First-principles data

According to RPBE, Zr diffusion along the coincidence interface of Cu(111) with Ti(0001) (matched at 4:3 surface cells, rotated by 30°, Ti strained by -0.6% and -0.6%) (remark: the same calculation in r2SCAN missed its lab check; an idealized interface; may depend on the cell's width) has a migration barrier of the pair of substitutional Zr and a vacancy on Cu sites (along [-101]) of 0.71 eV, a migration barrier of the pair of substitutional Zr and a vacancy on Cu sites (along [1-21]) of 0.71 eV, a migration barrier of the Zr interstitial or interstitialcy (along [-101]) of 1.35 eV and a migration barrier of the Zr interstitial or interstitialcy (along [1-21]) of 1.35 eV.